Compound  Space group  System  Functional  Result
SrPdCuGa2  P4/nmm  -  r2SCAN  Sr 4d partial density of states at the Fermi level per eV per Sr atom 0.50; Pd 4d partial density of states at the Fermi level per eV per Pd atom 0.39; Cu 3d partial density of states at the Fermi level per eV per Cu atom 0.11; Ga 4s partial density of states at the Fermi level per eV per Ga atom 0.050; Ga 4p partial density of states at the Fermi level per eV per Ga atom 0.58
monoclinic ordered Na<sub>1.5</sub>Li<sub>0.5</sub>PuS<sub>3</sub>  C2/m  -  r2SCAN  effective density of states in the valence band at 300 K 4.7e+19 per cm³; energy separation to the next valence band of the same spin 0.09 eV; energy separation between the spin-up and spin-down valence-band maxima 0.83 eV
monoclinic La1 Rh1 Zn11  C2/m  -  r2SCAN  electron occupation of the 3d subshell per zinc atom 10; Zn 3d-band center vs. E<sub>F</sub> (occupied states) -7.60 eV
monoclinic As2 Ba1 O8 Pt1  C2/m  -  r²SCAN shifted to the HSE06 gap  direct absorption onset at α = 1 μm⁻¹ 4.43 eV; calculated absorption onset relative to the band gap 1.10 eV; direct absorption onset at α = 10 μm⁻¹ 5.07 eV; direct absorption coefficient at 589 nm 0.00 per μm; ideal solar cell efficiency for a 0.5 μm thick absorber with direct absorption only 0.1 %
monoclinic Rh1 Ta2 Te6  C2/m  -  r²SCAN+rVV10  average QTAIM atomic volume of Rh 17.3 Å³; average QTAIM atomic volume of Ta 15.9 Å³; average QTAIM atomic volume of Te 31.5 Å³
PbNiIO6  P312  -  r2SCAN  calculated energy band gap 0.5 eV
Ca3PI3  I4132  -  r²SCAN+rVV10  energy spacing of the two uppermost valence bands 0.00 eV
tetragonal Pd1 Ru1  P4/nmm  -  r2SCAN  C<sub>abs</sub>/V of a small sphere in water (400–700 nm) 6.9 μm²/μm³; C<sub>abs</sub>/V of a small sphere in water (700–1350 nm) 1.9 μm²/μm³
MgScO(BO3)  Pnma  -  r2SCAN  slope of E<sub>g</sub> versus pressure 10.6 meV/GPa; calculated dE_g/d ln V -1.52 eV; calculated volume deformation potential of the minimum direct band gap -1.61 eV; bulk modulus of elasticity 144 GPa
orthorhombic Ge1 Pt1 Tm1  Pnma  -  r2SCAN  volume 19 Å³/atom
tetragonal Ni1 Sn1 Zn1  P4/nmm  Sn-119 Mossbauer data  r2SCAN  isomeric shift of Sn referred to CaSnO<sub>3</sub> or SnO<sub>2</sub> 1.95 mm/s; nuclear quadrupole splitting of Sn 0.83 mm/s; V<sub>zz</sub>(Sn) -10.1 ×10²¹ V/m²; EFG asymmetry parameter η at the Sn site 0.01
tetragonal Cu1 Ga1 Si2 Sr1  I-4m2  -  r2SCAN  V<sub>zz</sub>(Si) -2.89 ×10²¹ V/m²; EFG asymmetry parameter η at the Si site 0.10
tetragonal Ge1 Pd2 Ti1  I4/mmm  -  r2SCAN  ħω_p 1.94 eV; √⟨v_F²⟩ 2.90 ×10⁵ m/s; figure of merit ρ<sub>0λ</sub> 40.3 ×10⁻¹⁶ Ω m²; minimum plasma frequency 1.93 eV; largest principal plasma frequency 1.95 eV; resistivity–mean free path product along the best axis 39.5 ×10⁻¹⁶ Ω m²
hexagonal Ga1 La6 Sb2  P-62m  -  r²SCAN+rVV10  ρλ product along the least favorable axis 77.1 ×10⁻¹⁶ Ω m²; spin polarisation of the current 33 %
C8H6N4O8  P21/c  -  r²SCAN+rVV10  m<sub>h</sub>* along a 2.9 m₀; hole effective mass perpendicular to the ab plane 47 m₀
cubic Mg1 Rh1 Ru1 V1  F-43m  -  r2SCAN  electron occupation of the 3d subshell per vanadium atom 3.8; V 3d-band center vs. E<sub>F</sub> (occupied states) -2.70 eV; electron occupation of the 4d subshell per ruthenium atom 7.6; Ru 4d-band center vs. E<sub>F</sub> (occupied states) -2.71 eV; electron occupation of the 4d subshell per rhodium atom 8.4; Rh 4d-band center vs. E<sub>F</sub> (occupied states) -3.36 eV
tetragonal As4 Cu3 Sr2  P-4m2  -  r2SCAN  L* (CIELAB colour) 71; CIE a* 1; color parameter b* 1; metric chroma C*<sub>ab</sub> 1
tetragonal ordered Hf<sub>0.5</sub>Ti<sub>0.5</sub>AgGe<sub>2</sub>  P4mm  -  r2SCAN  first-neighbor distance r(Ag–Ag) 2.69 Å; first-neighbor distance r(Ge–Ge) 2.69 Å; distance between the nearest silver and germanium atoms 2.74 Å; distance between the nearest titanium and germanium atoms 2.76 Å; distance between the nearest hafnium and germanium atoms 2.78 Å
Pt8Si2B  C2/m  -  r2SCAN  imaginary part of the interband dielectric function at 0.5 eV 119; imaginary part of the interband dielectric function at 0.75 eV 52; imaginary part of the interband dielectric function at 1 eV 26; imaginary part of the interband dielectric function at 1.25 eV 19; imaginary part of the interband dielectric function at 1.5 eV 16; imaginary part of the interband dielectric function at 2 eV 22
monoclinic Cu1 P1 S4  C2/c  -  r²SCAN+rVV10 shifted to the HSE06 gap  calculated absorption onset relative to the band gap 0.10 eV; direct absorption onset at α = 10 μm⁻¹ 2.26 eV; direct absorption coefficient at 589 nm 4.3 per μm; ideal solar cell efficiency for a 0.5 μm thick absorber with direct absorption only 24.7 %
monoclinic Ca5 Rh2  C2/m  -  r2SCAN  average QTAIM atomic volume of Ca 22.5 Å³; average QTAIM atomic volume of Rh 44.4 Å³
Na5InCl6  C2/m  -  r²SCAN+rVV10  energy above hull (E<sub>hull</sub>) 42 meV atom⁻¹; cohesive energy 3.26 eV per atom; crystal density 2.61 g/cm³
rhombohedral Mn3 O6 W1  R-3  -  r²SCAN+U  incompressibility 138 GPa
Rh2PtSn4  R-3m  -  r2SCAN  ρλ product along the least favorable axis 31.0 ×10⁻¹⁶ Ω m²